{"formula": "4H-silicon carbide", "case": "pair made of an As atom occupying a Si lattice site and a Si-on-C antisite defect, ground-state configuration in each charge state", "xc": "DD-r2SCAN", "remark": "not checked against measurements", "lowest principal value of the elastic dipole (positive if it expands the crystal) (charge -1, Fermi level at the valence band top) [eV]": 18.0, "middle principal value of the elastic dipole (positive if it expands the crystal) (charge -1, Fermi level at the valence band top) [eV]": 32.1, "highest principal value of the elastic dipole (positive if it expands the crystal) (charge -1, Fermi level at the valence band top) [eV]": 40.1}